Relaxed structures from a DFT study of a neutral N atom on Si's site in clean Si(001)-2×1, with its top layer of As

They can include metastable forms and reference structures, such as a clean host or a free molecule. Learned potentials proposed many of the starting structures, and made any amorphous part.

A slab (As16H32NSi207, net moment 1 μB), relaxed in r2SCAN+rVV10 with the first 64 atoms held:
256
Lattice="15.3748 0 0 0 15.3748 0 0 0 32.5" pbc="T T F"
H 1.133 1.922 6
H 2.711 1.922 6
H 4.977 1.922 6
H 6.554 1.922 6
H 8.82 1.922 6
H 10.398 1.922 6
H 12.664 1.922 6
H 14.242 1.922 6
H 1.133 5.766 6
H 2.711 5.766 6
H 4.977 5.766 6
H 6.554 5.766 6
H 8.82 5.766 6
H 10.398 5.766 6
H 12.664 5.766 6
H 14.242 5.766 6
H 1.133 9.609 6
H 2.711 9.609 6
H 4.977 9.609 6
H 6.554 9.609 6
H 8.82 9.609 6
H 10.398 9.609 6
H 12.664 9.609 6
H 14.242 9.609 6
H 1.133 13.453 6
H 2.711 13.453 6
H 4.977 13.453 6
H 6.554 13.453 6
H 8.82 13.453 6
H 10.398 13.453 6
H 12.664 13.453 6
H 14.242 13.453 6
Si 0 1.922 6.968
Si 3.844 1.922 6.968
Si 7.687 1.922 6.968
Si 11.531 1.922 6.968
Si 0 5.766 6.968
Si 3.844 5.766 6.968
Si 7.687 5.766 6.968
Si 11.531 5.766 6.968
Si 0 9.609 6.968
Si 3.844 9.609 6.968
Si 7.687 9.609 6.968
Si 11.531 9.609 6.968
Si 0 13.453 6.968
Si 3.844 13.453 6.968
Si 7.687 13.453 6.968
Si 11.531 13.453 6.968
Si 0 0 8.327
Si 3.844 0 8.327
Si 7.687 0 8.327
Si 11.531 0 8.327
Si 0 3.844 8.327
Si 3.844 3.844 8.327
Si 7.687 3.844 8.327
Si 11.531 3.844 8.327
Si 0 7.687 8.327
Si 3.844 7.687 8.327
Si 7.687 7.687 8.327
Si 11.531 7.687 8.327
Si 0 11.531 8.327
Si 3.844 11.531 8.327
Si 7.687 11.531 8.327
Si 11.531 11.531 8.327
Si 1.926 0.009 9.685
Si 5.764 0.002 9.687
Si 9.61 0.002 9.678
Si 13.449 0.007 9.692
Si 1.924 3.846 9.681
Si 5.766 3.845 9.686
Si 9.609 3.845 9.677
Si 13.451 3.845 9.688
Si 1.924 7.686 9.681
Si 5.766 7.686 9.686
Si 9.609 7.686 9.677
Si 13.451 7.686 9.688
Si 1.926 11.522 9.685
Si 5.764 11.529 9.687
Si 9.61 11.529 9.678
Si 13.449 11.525 9.692
Si 1.936 1.936 11.05
Si 5.765 1.925 11.048
Si 9.609 1.925 11.032
Si 1.927 5.766 11.037
Si 5.768 5.766 11.047
Si 9.607 5.766 11.03
Si 1.936 9.595 11.05
Si 5.765 9.606 11.048
Si 9.609 9.606 11.032
Si 1.921 13.453 11.027
Si 5.764 13.453 11.042
Si 9.609 13.453 11.025
Si 13.45 13.453 11.044
Si 13.442 1.932 11.06
Si 13.448 5.766 11.05
Si 13.442 9.599 11.06
Si 0.008 1.928 12.396
Si 3.856 1.948 12.427
Si 7.696 1.923 12.393
Si 11.504 1.942 12.419
Si 0.009 5.766 12.391
Si 3.843 5.766 12.404
Si 7.697 5.766 12.398
Si 11.513 5.766 12.401
Si 0.008 9.603 12.396
Si 3.856 9.583 12.427
Si 7.696 9.608 12.393
Si 11.504 9.589 12.419
Si 0.008 13.453 12.39
Si 3.833 13.453 12.389
Si 7.696 13.453 12.387
Si 11.519 13.453 12.391
Si 0.011 0.001 13.745
Si 3.829 0.002 13.746
Si 7.701 -0.002 13.742
Si 11.511 0.002 13.748
Si 0.011 11.53 13.745
Si 3.829 11.529 13.746
Si 7.701 11.533 13.742
Si 11.511 11.529 13.748
Si 0.014 3.85 13.752
Si 7.702 3.842 13.753
Si 3.872 3.882 13.805
Si 11.484 3.873 13.792
Si 3.872 7.649 13.805
Si 0.013 7.681 13.752
Si 7.702 7.689 13.753
Si 11.483 7.658 13.792
Si 1.919 0.002 15.129
Si 9.604 0.001 15.132
Si 13.449 0.002 15.07
Si 1.927 3.85 15.135
Si 13.445 3.85 15.075
Si 1.927 7.681 15.135
Si 13.445 7.681 15.075
Si 1.919 11.529 15.129
Si 5.766 11.532 15.066
Si 9.604 11.531 15.132
Si 13.449 11.529 15.069
Si 5.766 15.373 15.066
Si 5.83 3.901 15.157
Si 9.557 3.889 15.198
Si 5.829 7.63 15.157
Si 9.557 7.643 15.198
Si 5.769 1.923 16.403
Si 13.447 1.924 16.412
Si 13.405 5.765 16.419
Si 5.769 9.608 16.403
Si 13.447 9.607 16.412
Si 5.762 13.453 16.408
Si 13.448 13.453 16.41
Si 1.92 1.924 16.496
Si 9.6 1.926 16.495
Si 1.956 5.766 16.5
Si 1.92 9.607 16.496
Si 9.599 9.606 16.495
Si 1.917 13.453 16.494
Si 9.603 13.453 16.498
Si 6.032 5.765 16.63
Si 9.365 5.766 16.661
Si 3.89 1.928 17.801
Si 11.569 1.93 17.808
Si 15.325 1.924 17.807
Si 7.636 2.02 17.796
Si 3.972 5.766 17.807
N 7.63 5.766 17.803
Si 11.482 5.766 17.805
Si 15.322 5.766 17.802
Si 7.636 9.512 17.796
Si 3.89 9.603 17.801
Si 11.569 9.601 17.808
Si 15.325 9.607 17.807
Si 3.884 13.453 17.803
Si 7.635 13.453 17.803
Si 11.572 13.453 17.807
Si 15.325 13.453 17.807
Si 7.619 4.114 18.951
Si 7.619 7.418 18.952
Si 7.615 0.048 19.14
Si 7.616 11.484 19.141
Si 3.904 0.004 19.154
Si 11.592 0.004 19.159
Si 15.306 0.001 19.16
Si 15.303 3.849 19.158
Si 3.9 3.853 19.154
Si 11.591 3.855 19.163
Si 3.899 7.678 19.155
Si 11.591 7.677 19.163
Si 15.303 7.683 19.158
Si 3.905 11.527 19.153
Si 11.593 11.527 19.158
Si 15.306 11.53 19.161
Si 9.553 3.907 20.291
Si 9.553 7.624 20.291
Si 1.918 0.002 20.381
Si 9.595 0.01 20.364
Si 1.915 3.849 20.378
Si 1.914 7.682 20.379
Si 1.92 11.528 20.38
Si 9.596 11.521 20.364
Si 5.81 3.908 20.547
Si 5.81 7.623 20.547
Si 5.767 0.01 20.625
Si 13.45 0.002 20.644
Si 13.45 3.851 20.644
Si 13.45 7.68 20.644
Si 5.767 11.521 20.625
Si 13.45 11.529 20.644
Si 9.556 1.966 21.609
Si 9.556 9.564 21.609
Si 1.913 1.928 21.677
Si 1.913 5.766 21.685
Si 9.609 5.765 21.671
Si 1.913 9.603 21.677
Si 1.921 13.453 21.679
Si 9.592 13.453 21.656
Si 13.448 1.928 22.046
Si 5.787 1.966 21.976
Si 5.758 5.766 22.025
Si 5.787 9.565 21.976
Si 13.448 9.603 22.046
Si 5.767 13.453 22.024
Si 13.452 5.766 22.06
Si 13.454 13.453 22.05
Si 11.319 1.955 23.144
Si 11.319 9.576 23.144
Si 0.174 1.928 23.211
Si 3.688 1.949 23.164
Si 7.85 1.937 23.174
Si 0.176 5.765 23.218
Si 3.669 5.766 23.196
Si 7.853 5.765 23.186
Si 11.347 5.766 23.202
Si 0.174 9.605 23.211
Si 3.688 9.582 23.164
Si 7.85 9.594 23.174
Si 0.182 13.453 23.211
Si 3.679 13.453 23.189
Si 7.853 13.453 23.184
Si 11.341 13.453 23.177
As 0.674 0.005 24.628
As 3.231 0.016 24.6
As 8.315 0.013 24.597
As 10.864 0.027 24.572
As 0.658 3.844 24.64
As 3.213 3.844 24.62
As 8.316 3.847 24.615
As 10.868 3.842 24.616
As 0.657 7.687 24.64
As 3.212 7.687 24.62
As 8.316 7.684 24.615
As 10.868 7.689 24.616
As 0.675 11.527 24.629
As 3.232 11.515 24.6
As 8.315 11.518 24.597
As 10.864 11.504 24.572

A slab (As16H32NSi207, net moment 1 μB), relaxed in r2SCAN+rVV10 with the first 64 atoms held:
256
Lattice="15.3748 0 0 0 15.3748 0 0 0 32.5" pbc="T T F"
H 1.133 1.922 6
H 2.711 1.922 6
H 4.977 1.922 6
H 6.554 1.922 6
H 8.82 1.922 6
H 10.398 1.922 6
H 12.664 1.922 6
H 14.242 1.922 6
H 1.133 5.766 6
H 2.711 5.766 6
H 4.977 5.766 6
H 6.554 5.766 6
H 8.82 5.766 6
H 10.398 5.766 6
H 12.664 5.766 6
H 14.242 5.766 6
H 1.133 9.609 6
H 2.711 9.609 6
H 4.977 9.609 6
H 6.554 9.609 6
H 8.82 9.609 6
H 10.398 9.609 6
H 12.664 9.609 6
H 14.242 9.609 6
H 1.133 13.453 6
H 2.711 13.453 6
H 4.977 13.453 6
H 6.554 13.453 6
H 8.82 13.453 6
H 10.398 13.453 6
H 12.664 13.453 6
H 14.242 13.453 6
Si 0 1.922 6.968
Si 3.844 1.922 6.968
Si 7.687 1.922 6.968
Si 11.531 1.922 6.968
Si 0 5.766 6.968
Si 3.844 5.766 6.968
Si 7.687 5.766 6.968
Si 11.531 5.766 6.968
Si 0 9.609 6.968
Si 3.844 9.609 6.968
Si 7.687 9.609 6.968
Si 11.531 9.609 6.968
Si 0 13.453 6.968
Si 3.844 13.453 6.968
Si 7.687 13.453 6.968
Si 11.531 13.453 6.968
Si 0 0 8.327
Si 3.844 0 8.327
Si 7.687 0 8.327
Si 11.531 0 8.327
Si 0 3.844 8.327
Si 3.844 3.844 8.327
Si 7.687 3.844 8.327
Si 11.531 3.844 8.327
Si 0 7.687 8.327
Si 3.844 7.687 8.327
Si 7.687 7.687 8.327
Si 11.531 7.687 8.327
Si 0 11.531 8.327
Si 3.844 11.531 8.327
Si 7.687 11.531 8.327
Si 11.531 11.531 8.327
Si 1.923 0.006 9.682
Si 13.452 0.004 9.69
Si 5.765 3.846 9.686
Si 9.61 3.846 9.677
Si 13.451 3.85 9.69
Si 1.924 3.85 9.682
Si 1.923 7.69 9.681
Si 5.766 7.688 9.687
Si 9.609 7.688 9.678
Si 13.452 7.689 9.69
Si 1.926 11.519 9.689
Si 5.764 11.528 9.687
Si 9.611 11.528 9.678
Si 13.449 11.52 9.696
Si 5.763 15.373 9.683
Si 9.611 15.373 9.675
Si 1.926 1.933 11.04
Si 5.761 1.921 11.039
Si 9.613 1.921 11.023
Si 1.927 5.774 11.04
Si 5.768 5.768 11.048
Si 9.607 5.768 11.031
Si 9.61 9.607 11.034
Si 1.919 13.452 11.026
Si 5.763 13.451 11.042
Si 9.61 13.451 11.026
Si 13.453 13.451 11.043
Si 13.453 1.93 11.052
Si 13.449 5.773 11.055
Si 1.939 9.594 11.061
Si 5.764 9.607 11.05
Si 13.437 9.596 11.073
Si 0.01 1.939 12.403
Si 3.843 1.935 12.406
Si 7.695 1.91 12.373
Si 11.517 1.929 12.399
Si 0.009 5.778 12.398
Si 3.844 5.774 12.407
Si 7.697 5.765 12.397
Si 11.513 5.772 12.405
Si 0.009 9.609 12.405
Si 3.863 9.578 12.442
Si 7.696 9.614 12.392
Si 11.495 9.581 12.437
Si 11.522 13.448 12.389
Si 0.008 13.46 12.393
Si 3.83 13.45 12.388
Si 7.696 13.45 12.387
Si 0.013 0.011 13.748
Si 3.824 0 13.741
Si 7.701 3.824 13.726
Si 7.702 7.696 13.747
Si 7.7 11.534 13.748
Si 7.701 15.371 13.739
Si 11.519 15.373 13.74
Si 0.016 3.866 13.763
Si 3.846 3.865 13.77
Si 11.51 3.856 13.759
Si 3.891 7.647 13.833
Si 0.014 7.691 13.766
Si 11.462 7.651 13.824
Si 0.012 11.54 13.752
Si 3.83 11.533 13.753
Si 11.509 11.531 13.755
Si 1.921 0.017 15.133
Si 13.451 0.016 15.072
Si 9.587 3.836 15.131
Si 1.933 3.871 15.143
Si 5.797 3.857 15.09
Si 13.445 3.87 15.082
Si 1.935 7.699 15.148
Si 13.439 7.697 15.088
Si 1.92 11.546 15.138
Si 5.765 11.53 15.075
Si 9.602 11.526 15.14
Si 13.448 11.545 15.076
Si 5.76 15.365 15.057
Si 9.612 15.361 15.119
Si 5.865 7.617 15.19
Si 9.516 7.625 15.236
Si 5.764 1.913 16.389
Si 13.449 1.942 16.415
Si 13.381 5.787 16.435
Si 5.773 9.615 16.427
Si 13.443 9.627 16.423
Si 5.762 13.458 16.414
Si 13.449 13.472 16.417
Si 1.923 1.943 16.499
Si 9.608 1.908 16.477
Si 1.992 5.791 16.517
Si 1.923 9.628 16.511
Si 9.587 9.611 16.521
Si 1.919 13.472 16.503
Si 9.604 13.456 16.503
Si 6.111 5.665 16.577
Si 9.288 5.652 16.614
N 7.684 5.339 17.474
Si 3.895 1.953 17.802
Si 7.64 1.975 17.776
Si 11.568 1.951 17.806
Si 15.328 1.952 17.81
Si 4.044 5.796 17.819
Si 11.424 5.781 17.813
Si 15.327 5.798 17.808
Si 3.893 9.637 17.821
Si 11.564 9.633 17.82
Si 15.324 9.637 17.818
Si 7.63 9.686 17.835
Si 3.886 13.481 17.814
Si 7.636 13.514 17.811
Si 11.572 13.478 17.815
Si 15.326 13.48 17.815
Si 7.655 4.092 18.821
Si 3.905 0.036 19.161
Si 11.59 0.034 19.163
Si 15.307 0.032 19.166
Si 7.616 0.069 19.157
Si 3.907 3.884 19.154
Si 11.597 3.878 19.166
Si 15.31 3.882 19.16
Si 3.923 7.721 19.18
Si 11.566 7.71 19.168
Si 15.303 7.718 19.173
Si 3.907 11.565 19.175
Si 7.614 11.608 19.185
Si 11.59 11.562 19.175
Si 15.305 11.562 19.175
Si 7.587 7.86 19.264
Si 9.545 3.974 20.259
Si 1.92 0.041 20.388
Si 9.598 0.062 20.377
Si 1.921 3.894 20.38
Si 1.922 7.727 20.388
Si 9.595 7.755 20.405
Si 1.918 11.57 20.397
Si 9.603 11.589 20.398
Si 5.842 3.99 20.5
Si 13.448 0.044 20.648
Si 5.764 0.065 20.639
Si 13.456 3.891 20.645
Si 13.436 7.721 20.647
Si 5.742 7.787 20.699
Si 5.758 11.595 20.667
Si 13.448 11.572 20.66
Si 9.547 2.038 21.595
Si 1.913 1.974 21.676
Si 1.917 5.81 21.691
Si 9.593 5.822 21.67
Si 1.924 9.65 21.7
Si 9.596 9.677 21.711
Si 1.92 13.497 21.694
Si 9.6 13.518 21.69
Si 5.799 2.049 21.953
Si 13.447 1.974 22.047
Si 5.766 5.827 22.032
Si 13.448 5.808 22.061
Si 13.442 9.647 22.061
Si 5.747 9.697 22.106
Si 5.759 13.523 22.061
Si 13.45 13.504 22.061
Si 11.312 2.025 23.134
Si 0.174 1.977 23.213
Si 3.696 2.016 23.151
Si 7.85 2.003 23.17
Si 0.173 5.812 23.219
Si 3.672 5.816 23.203
Si 7.853 5.826 23.202
Si 11.34 5.817 23.2
Si 0.169 9.651 23.217
Si 3.651 9.679 23.25
Si 7.855 9.678 23.241
Si 11.35 9.673 23.23
Si 0.174 13.508 23.22
Si 3.665 13.51 23.22
Si 7.855 13.516 23.215
Si 11.348 13.522 23.211
As 0.677 0.062 24.634
As 3.235 0.089 24.603
As 8.314 0.09 24.606
As 10.864 0.112 24.578
As 0.656 3.892 24.642
As 3.211 3.895 24.623
As 8.318 3.903 24.621
As 10.869 3.899 24.619
As 0.645 7.732 24.647
As 3.198 7.731 24.647
As 8.323 7.738 24.644
As 10.876 7.735 24.636
As 0.623 11.582 24.643
As 3.173 11.601 24.667
As 8.332 11.606 24.659
As 10.886 11.607 24.651

A slab (As16H32NSi207, net moment 1 μB), relaxed in r2SCAN+rVV10 with the first 64 atoms held:
256
Lattice="15.3748 0 0 0 15.3748 0 0 0 32.5" pbc="T T F"
H 1.133 1.922 6
H 2.711 1.922 6
H 4.977 1.922 6
H 6.554 1.922 6
H 8.82 1.922 6
H 10.398 1.922 6
H 12.664 1.922 6
H 14.242 1.922 6
H 1.133 5.766 6
H 2.711 5.766 6
H 4.977 5.766 6
H 6.554 5.766 6
H 8.82 5.766 6
H 10.398 5.766 6
H 12.664 5.766 6
H 14.242 5.766 6
H 1.133 9.609 6
H 2.711 9.609 6
H 4.977 9.609 6
H 6.554 9.609 6
H 8.82 9.609 6
H 10.398 9.609 6
H 12.664 9.609 6
H 14.242 9.609 6
H 1.133 13.453 6
H 2.711 13.453 6
H 4.977 13.453 6
H 6.554 13.453 6
H 8.82 13.453 6
H 10.398 13.453 6
H 12.664 13.453 6
H 14.242 13.453 6
Si 0 1.922 6.968
Si 3.844 1.922 6.968
Si 7.687 1.922 6.968
Si 11.531 1.922 6.968
Si 0 5.766 6.968
Si 3.844 5.766 6.968
Si 7.687 5.766 6.968
Si 11.531 5.766 6.968
Si 0 9.609 6.968
Si 3.844 9.609 6.968
Si 7.687 9.609 6.968
Si 11.531 9.609 6.968
Si 0 13.453 6.968
Si 3.844 13.453 6.968
Si 7.687 13.453 6.968
Si 11.531 13.453 6.968
Si 0 0 8.327
Si 3.844 0 8.327
Si 7.687 0 8.327
Si 11.531 0 8.327
Si 0 3.844 8.327
Si 3.844 3.844 8.327
Si 7.687 3.844 8.327
Si 11.531 3.844 8.327
Si 0 7.687 8.327
Si 3.844 7.687 8.327
Si 7.687 7.687 8.327
Si 11.531 7.687 8.327
Si 0 11.531 8.327
Si 3.844 11.531 8.327
Si 7.687 11.531 8.327
Si 11.531 11.531 8.327
Si 1.922 0 9.674
Si 5.768 0 9.684
Si 9.607 0 9.676
Si 13.453 0 9.682
Si 1.922 3.843 9.672
Si 13.453 3.843 9.68
Si 5.785 3.875 9.709
Si 9.59 3.877 9.703
Si 1.922 7.687 9.67
Si 5.764 7.688 9.683
Si 9.611 7.687 9.675
Si 13.453 7.687 9.679
Si 1.922 11.531 9.672
Si 5.784 11.501 9.709
Si 9.59 11.498 9.702
Si 13.453 11.532 9.68
Si 1.924 1.922 11.022
Si 5.77 1.932 11.035
Si 9.606 1.932 11.019
Si 13.452 1.923 11.038
Si 1.923 5.767 11.019
Si 13.452 5.766 11.033
Si 1.924 9.608 11.019
Si 13.452 9.608 11.034
Si 5.77 13.443 11.035
Si 9.606 13.442 11.019
Si 1.924 13.452 11.022
Si 13.452 13.452 11.038
Si 5.811 5.816 11.099
Si 9.56 5.819 11.087
Si 5.811 9.56 11.098
Si 9.561 9.556 11.086
Si 0.01 1.922 12.381
Si 3.839 1.925 12.381
Si 11.519 1.925 12.381
Si 7.698 1.969 12.38
Si 0.009 5.766 12.377
Si 3.839 5.771 12.373
Si 11.518 5.771 12.373
Si 0.009 9.608 12.377
Si 3.84 9.603 12.373
Si 11.518 9.603 12.373
Si 3.839 13.449 12.381
Si 7.698 13.406 12.38
Si 11.519 13.45 12.381
Si 0.01 13.452 12.381
Si 7.692 6.022 12.56
Si 7.692 9.355 12.557
Si 0.015 0 13.734
Si 3.833 0 13.731
Si 7.703 0 13.72
Si 11.514 0 13.731
Si 0.016 3.845 13.732
Si 3.839 3.85 13.73
Si 11.511 3.85 13.731
Si 7.703 3.937 13.729
Si 0.016 7.687 13.728
Si 3.932 7.687 13.722
N 7.691 7.685 13.714
Si 11.426 7.687 13.72
Si 7.703 11.437 13.729
Si 0.016 11.529 13.732
Si 3.839 11.525 13.731
Si 11.511 11.525 13.731
Si 6.037 7.686 14.85
Si 9.351 7.686 14.91
Si 5.772 -0.001 15.049
Si 13.409 7.687 15.038
Si 1.925 0 15.114
Si 9.604 -0.001 15.11
Si 13.451 0 15.054
Si 1.929 3.846 15.111
Si 5.778 3.845 15.054
Si 9.6 3.845 15.113
Si 13.451 3.846 15.05
Si 1.972 7.687 15.095
Si 1.929 11.529 15.111
Si 5.778 11.529 15.054
Si 9.6 11.528 15.113
Si 13.451 11.528 15.051
Si 5.831 5.818 16.31
Si 5.831 9.555 16.309
Si 5.774 1.92 16.391
Si 13.452 1.924 16.393
Si 9.55 5.817 16.394
Si 13.446 5.773 16.383
Si 9.549 9.556 16.393
Si 13.446 9.601 16.383
Si 5.774 13.453 16.392
Si 13.452 13.45 16.393
Si 1.927 1.924 16.478
Si 9.605 1.921 16.477
Si 1.934 5.774 16.467
Si 1.934 9.6 16.467
Si 1.927 13.451 16.478
Si 9.604 13.452 16.477
Si 3.931 5.801 17.729
Si 11.535 5.799 17.731
Si 3.932 9.572 17.729
Si 11.534 9.574 17.731
Si 3.897 1.923 17.785
Si 7.645 1.92 17.795
Si 11.571 1.924 17.785
Si 15.332 1.923 17.787
Si 7.644 5.764 17.781
Si 15.333 5.774 17.775
Si 7.644 9.609 17.78
Si 15.333 9.6 17.775
Si 11.571 13.45 17.785
Si 3.897 13.451 17.785
Si 7.645 13.454 17.795
Si 15.333 13.451 17.787
Si 3.917 0 19.142
Si 11.594 0 19.141
Si 15.315 0 19.141
Si 7.623 3.847 19.142
Si 3.934 3.87 19.106
Si 11.571 3.869 19.107
Si 15.313 3.852 19.132
Si 3.924 7.687 19.129
Si 7.626 7.687 19.138
Si 11.586 7.687 19.127
Si 15.316 7.687 19.139
Si 3.934 11.504 19.106
Si 7.624 11.527 19.141
Si 11.571 11.504 19.107
Si 15.313 11.521 19.132
Si 7.627 0 19.152
Si 1.939 3.86 20.338
Si 1.939 11.513 20.337
Si 1.93 -0.001 20.362
Si 9.614 -0.001 20.373
Si 9.607 3.848 20.366
Si 1.934 7.687 20.353
Si 9.61 7.687 20.367
Si 9.607 11.525 20.366
Si 5.769 0 20.632
Si 13.453 -0.001 20.619
Si 5.767 3.85 20.622
Si 13.439 3.859 20.597
Si 5.772 7.687 20.625
Si 13.449 7.687 20.611
Si 5.767 11.524 20.622
Si 13.439 11.515 20.596
Si 1.935 1.934 21.646
Si 1.936 13.439 21.645
Si 9.613 1.926 21.669
Si 1.931 5.768 21.659
Si 9.61 5.767 21.672
Si 1.931 9.606 21.659
Si 9.609 9.606 21.672
Si 9.613 13.448 21.669
Si 5.767 1.926 22.033
Si 13.447 1.933 22.011
Si 5.769 5.767 22.037
Si 13.451 5.767 22.022
Si 5.769 9.607 22.037
Si 13.45 9.606 22.022
Si 5.768 13.447 22.032
Si 13.448 13.441 22.011
Si 0.176 1.934 23.16
Si 3.668 1.926 23.187
Si 7.866 1.925 23.193
Si 11.361 1.926 23.19
Si 0.177 5.767 23.177
Si 3.67 5.766 23.192
Si 7.866 5.767 23.199
Si 11.359 5.766 23.193
Si 0.176 9.607 23.177
Si 3.67 9.607 23.193
Si 7.865 9.607 23.199
Si 11.359 9.607 23.193
Si 0.178 13.439 23.16
Si 3.669 13.447 23.186
Si 7.866 13.449 23.194
Si 11.361 13.447 23.189
As 0.635 -0.001 24.578
As 3.183 -0.001 24.602
As 8.339 0 24.616
As 10.89 -0.001 24.612
As 0.644 3.845 24.603
As 3.193 3.845 24.617
As 8.341 3.844 24.623
As 10.892 3.845 24.62
As 0.641 7.687 24.607
As 3.191 7.687 24.617
As 8.338 7.687 24.627
As 10.889 7.687 24.621
As 0.644 11.53 24.603
As 3.193 11.53 24.616
As 8.342 11.53 24.623
As 10.892 11.529 24.62
